Calculated properties

RPBE ΔSCF on r2SCAN+rVV10 geometries gives a surface Ti atom (bonded to 5 N, and to N of the adsorbate; level with the adsorbate-free surface's top heavy atom; one of 2 alike) beside intact adsorbed benzotriazole on bare TiN(100) (coverage 0.86 per nm²) (remark: its lab check passed, but had no case like this) a Ti 2p3/2 relative binding energy (substrate line set to zero) of 0.09 eV. RPBE ΔSCF on r2SCAN+rVV10 geometries gives a surface Ti atom (bonded to 7 Si, and to Cl and 2 Si of the adsorbate; 0.1 Å above the adsorbate-free surface's top heavy atom) beside reacted Si2Cl6 (split into Cl2Si2 (on Si and Ti), 3 × Cl (on Ti) and Cl (on Si and Ti)) on clean C54-TiSi2(001) (coverage 0.64 per nm²) (remark: its lab check passed, but had no case like this; the thin slab distorts; the surface is metastable, as it has a lower form; other products may be lower) a Ti 2p3/2 relative binding energy (substrate line set to zero) of 0.60 eV.